DFT results

When a Ta atom (bonded to 5 Cl, and to O of the surface) of intact adsorbed TaCl5 on HfO2(-111) (monoclinic, clean surface) (coverage 0.76 per nm²) is calculated with r2SCAN ΔSCF on r2SCAN+rVV10 geometries (remark: its lab check passed, but had no case like this; its calibration, in a metal, may not carry over; less sure for a transition metal in a compound), the Ta 4f7/2 binding energy (referenced to the vacuum level of the adsorbate-free surface, calibrated to one measured line) is 32.09 eV.